First-principles data

Compound	System	Theory	Remark	Result
fluorinated w-ZnO(10$\bar{1}$0), 11.9 F nm⁻²	surface Zn atom (bonded to 2 F and O, and to F of the adsorbate; 1.1 Å below the adsorbate-free surface's top heavy atom) beside reacted F2 (split into 2 × F (on Zn)), adsorbed at an areal density of 0.75/nm²	r²SCAN ΔSCF on r²SCAN+rVV10 geometries	its lab check passed, but had no case like this; the surface is metastable, as it has a lower form; other products may be lower	Zn 2p3/2 BE shift from the substrate signal 1.07 eV; initial-state part of BE(Zn 2p3/2) − BE(substrate Zn 2p3/2) 0.13 eV; screening component of the substrate-referenced zinc 2p3/2 binding-energy shift 0.94 eV
OH-terminated amorphous InGaZnO$_{4}$ (6.9 OH nm⁻²)	surface Zn atom (bonded to 4 O; 2.6 Å below the adsorbate-free surface's top heavy atom) beside intact adsorbed HF, adsorbed at an areal density of 0.86/nm²	HSE06 ΔSCF on r²SCAN+rVV10 geometries	its lab check passed, but had no case like this; one small patch, and a learned potential made the glass; the surface is metastable, as it has a lower form; at best metastable, as a reacted form is lower; a bond of the surface opens	Zn 2p3/2 BE shift from the substrate signal 0.18 eV
bare monoclinic-phase ZrO$_{2}$ ($\bar{1}$11) substrate	Zn atom (bonded to 3 O of the surface) of the adsorbed product of the step ZnEt* → Zn* + Et* (earlier: ZnEt2 dissociates at its bond to Et), adsorbed at an areal density of 0.75/nm²	r²SCAN ΔSCF on r²SCAN+rVV10 geometries	not checked against measurements; the product may have lower forms; less sure, as electrons probably drifted into a level that the hole pulls down	core-level Zn 2p3/2 binding-energy shift relative to Zn bonded to 2 C in gaseous ZnEt2 -0.58 eV; final-state (screening) part of the Zn 2p3/2 shift (relative to Zn bonded to 2 C in gaseous ZnEt2) -1.19 eV
bare zinc-blende ZnS(110)	surface Zn atom (bonded to 2 S, and to O of the adsorbate; 0.4 Å below the adsorbate-free surface's top heavy atom; one of 2 alike) beside reacted O3 (split into 3 × O (on S and Zn)), coverage 0.82 per nm²	HSE06 ΔSCF on r²SCAN+rVV10 geometries	its lab check passed, but had no case like this; other products may be lower	Zn 2p3/2 BE shift from the substrate signal 0.06 eV